First-principles data

At the rev-vdW-DF2//r2SCAN+rVV10 level, the reaction Hf(OtBu)4 → Hf(OtBu)3* + OtBu* (Hf(OtBu)4 = tetrakis(tert-butoxo)hafnium) at a full inhibitor layer of acetylacetone (enol) (bound by Hacac → C5H7O2* + ½ H2; 2.5 per nm²), less one molecule per cell, on bare Ru(0001) (1.57 nm² cell) (remark: not checked against measurements) shows an energy of the adsorbed products relative to the separated reactants of -0.22 eV.

At the r2SCAN+rVV10 level, the reaction [C4H7O2]* + Hf(NMe2)4 → NMe2* + [C4H7O2]Hf(NMe2)3 (Hf(NMe2)4 = tetrakis(dimethylamido)hafnium) at a full inhibitor layer of butanoic acid (bound by nPrCOOH + OH* → C4H7O2* + H2O; 3.4 per nm²) on amorphous SiO2 with 4.1 OH per nm² (1.45 nm² cell) (remark: not checked against measurements; one patch of a glass that a learned potential made; the slab has a lower form) shows an energy of the adsorbed products relative to the separated reactants of -1.78 eV.

At the rev-vdW-DF2 level, breakdown of SiH3OH already adsorbed on molybdenum (321) into SiH3* and OH* (remark: not checked against measurements) shows a ΔE_r (each adsorbed species calculated separately) of -1.21 eV.

At the RPBE//rev-vdW-DF2 level, the H-transfer step from adsorbed BH3 to the Rh(111) surface, BH3* → BH2* + H* (remark: not checked against measurements) shows a ΔE_r (each adsorbed species calculated separately) of -0.17 eV.